Calculated properties

Cu4Ni3CoMo2Nb6 (No. 42) | SevenNet-l3i5 (machine-learned potential) (remark: doubtful: it relaxed to a cell whose proportions differ from the given one's by over 8%) | ΔH_mix relative to Nb3MoCo2Cu2 (P4mm) and Nb3MoNi2Cu2 (P4mm) -2.607 meV per atom